Simulation summary

We ran r2SCAN on K3(SeO4)F [I4/mcm] and found that its nearest neighbours (Se–O) is 1.65 Å and its nearest neighbours (K–F) is 2.65 Å.
When Ga9Co4Sc11 [Cmmm] is calculated with r2SCAN, the nearest neighbours (Sc–Co) is 2.51 Å, the nearest neighbours (Co–Ga) is 2.63 Å and the nearest neighbours (Sc–Ga) is 2.83 Å.
We ran r2SCAN on Y5Pd6 [Cmmm] and found that its nearest neighbours (Pd–Pd) is 2.58 Å and its nearest neighbours (Y–Pd) is 2.87 Å.
We ran r2SCAN on Al3FeSi2 [I4cm] and found that its nearest neighbours (Fe–Al) is 2.30 Å and its nearest neighbours (Fe–Si) is 2.49 Å.
When copper germanium telluride [Cc] is calculated with r2SCAN+rVV10, the nearest neighbours (Cu–Te) is 2.53 Å and the nearest neighbours (Ge–Te) is 2.61 Å.
When Be3Cs2S4 [Ibam] is calculated with r2SCAN, the nearest neighbours (Be–S) is 2.15 Å and the nearest neighbours (Cs–S) is 3.48 Å.
We ran r2SCAN on Co3Ce2Si5 [Ibam] and found that its nearest neighbours (Co–Si) is 2.29 Å and its nearest neighbours (Ce–Si) is 2.87 Å.
We ran r2SCAN on ScSr2TlO5 [Ima2] and found that its nearest neighbours (Sc–O) is 2.05 Å, its nearest neighbours (Tl–O) is 2.09 Å and its nearest neighbours (Sr–O) is 2.51 Å.
When TiNi9Si2 [P4/mmm] is calculated with r2SCAN, the nearest neighbours (Ni–Ni) is 2.44 Å, the nearest neighbours (Ni–Si) is 2.44 Å and the nearest neighbours (Ti–Ni) is 2.48 Å.
We ran r2SCAN+rVV10 on C16H12NiO12 [P-1] and found that its nearest neighbours (H–O) is 0.97 Å, its nearest neighbours (H–C) is 1.08 Å, its nearest neighbours (C–O) is 1.21 Å, its nearest neighbours (C–C) is 1.38 Å and its nearest neighbours (Ni–O) is 2.06 Å.
When YScS2 [R3m] is calculated with r2SCAN, the nearest neighbours (Sc–S) is 2.55 Å and the nearest neighbours (Y–S) is 2.73 Å.
We ran r2SCAN+rVV10 on K3P11 [Pbcn] and found that its nearest neighbours (P–P) is 2.16 Å and its nearest neighbours (K–P) is 3.26 Å.
When Pd2MgBa2 [C2/m] is calculated with r2SCAN, the nearest neighbours (Mg–Pd) is 2.76 Å, the nearest neighbours (Pd–Pd) is 2.85 Å and the nearest neighbours (Ba–Pd) is 3.18 Å.
When SnPd9Ta2 [P4/mmm] is calculated with r2SCAN, the nearest neighbours (Ta–Pd) is 2.69 Å, the nearest neighbours (Pd–Pd) is 2.75 Å and the nearest neighbours (Pd–Sn) is 2.79 Å.
We ran r2SCAN on Pd12FeSb3 [P4/mmm] and found that its nearest neighbours (Fe–Pd) is 2.73 Å, its nearest neighbours (Pd–Pd) is 2.73 Å and its nearest neighbours (Pd–Sb) is 2.78 Å.
We ran r2SCAN on NiNbSrAs2 [I-4m2] and found that its nearest neighbours (Nb–As) is 2.51 Å, its nearest neighbours (Ni–As) is 2.51 Å and its nearest neighbours (Sr–As) is 3.32 Å.
When U2ThCe3N6 [C2/m] is calculated with r2SCAN, the nearest neighbours (U–N) is 2.37 Å, the nearest neighbours (Th–N) is 2.52 Å and the nearest neighbours (Ce–N) is 2.53 Å.
When GaNb2 [I4/mcm] is calculated with r2SCAN, the nearest neighbours (Ga–Ga) is 2.60 Å and the nearest neighbours (Nb–Ga) is 2.70 Å.
We ran r2SCAN+U on Na2CaVO(PO4)2 [Pnma] and found that its nearest neighbours (P–O) is 1.52 Å, its nearest neighbours (V–O) is 1.61 Å, its nearest neighbours (Na–O) is 2.27 Å and its nearest neighbours (Ca–O) is 2.30 Å.
When VCrGa2O6 [R3] is calculated with r2SCAN+U, the nearest neighbours (Ga–O) is 1.91 Å, the nearest neighbours (Cr–O) is 1.99 Å and the nearest neighbours (V–O) is 1.99 Å.
We ran r2SCAN on Zr6RhGe2 [P-62m] and found that its nearest neighbours (Zr–Rh) is 2.66 Å and its nearest neighbours (Zr–Ge) is 2.88 Å.
We ran r2SCAN on Ga5Pd3Sr [Cmcm] and found that its nearest neighbours (Pd–Ga) is 2.47 Å, its nearest neighbours (Ga–Ga) is 2.50 Å and its nearest neighbours (Sr–Pd) is 3.37 Å.
We ran r2SCAN on Ti2AuB2 [Cmmm] and found that its nearest neighbours (B–B) is 1.76 Å, its nearest neighbours (Ti–B) is 2.33 Å and its nearest neighbours (Au–B) is 2.40 Å.
When ordered HfGa1.5Al0.5 [Cmmm] is calculated with r2SCAN, the nearest neighbours (Ga–Ga) is 2.73 Å, the nearest neighbours (Hf–Ga) is 2.76 Å and the nearest neighbours (Hf–Al) is 2.84 Å.